{"compound": "Ca3WO6", "space_group": "P21/c", "system": "(11-1) surface plane", "method": "r2SCAN meta-GGA", "specific surface energy [J m⁻²]": 1.19}
{"compound": "Cu3Pd13S7", "space_group": "R3m", "system": "(0001) surface plane", "method": "RPBE", "specific surface energy [J m⁻²]": 0.70}
{"compound": "LiMoN2", "space_group": "R3m", "system": "(10-14) surface plane", "method": "r2SCAN meta-GGA", "specific surface energy [J m⁻²]": 1.12}
{"compound": "Cu2GeSe3", "space_group": "Cc", "system": "(010) surface", "method": "r2SCAN meta-GGA", "specific surface energy [J m⁻²]": 0.43}
{"compound": "Ti11O18", "space_group": "P1", "system": "(01-1) surface plane", "method": "r2SCAN meta-GGA", "specific surface energy [J m⁻²]": 1.29}
{"compound": "Ca2Pd4As3", "space_group": "I-4m2", "system": "(116) surface plane", "method": "r2SCAN meta-GGA", "specific surface energy [J m⁻²]": 0.93}
{"compound": "Li8Nb2O9", "space_group": "P-1", "system": "(111) surface plane", "method": "r2SCAN meta-GGA", "specific surface energy [J m⁻²]": 0.87}
{"compound": "LiNi2P2", "space_group": "I4/mmm", "system": "(103) surface plane, spin polarization neglected", "method": "r2SCAN meta-GGA", "specific surface energy [J m⁻²]": 0.96}